Simulation summary

PBEsol predicts that randomly located aluminum vacancy defects (V_Al) in Al$_3$Zr (zirconium trialuminide) (I4/mmm, tetragonal) (D023 structure, 2.9 per 100 lattice sites, or 4% of the Al sites) has a typical spacing from one zirconium atom to the closest other zirconium atom of 3.97 angstrom, a typical separation of Zr from its nearest Al neighbour of 2.81 angstrom and a typical spacing from one aluminum atom to the closest other aluminum atom of 2.81 angstrom.